Simulation summary

Cd11Zn12BeO24 in R3 by B3LYP => calculated energy gap 2.00 eV
Zr3Nb2MnGe3 in Immm by r2SCAN => calculated energy gap 0.00 eV
In6Ga7SbP14 in R3 by r2SCANh => calculated energy gap 0.82 eV
MgIn2S4 in Fd-3m by G0W0 with spin-orbit coupling => calculated energy gap 3.10 eV
ZrPdBi in F-43m by r2SCAN => calculated energy gap 0.00 eV
CaGd7Al7SiO24 in P1 by HSE06 => calculated energy gap 6.72 eV
Sr3LaAlNb4SiO14 in P2_1 by r2SCAN => calculated energy gap 1.75 eV
ThAu2InAl in Pnma, no spin by r2SCAN => calculated energy gap 0.00 eV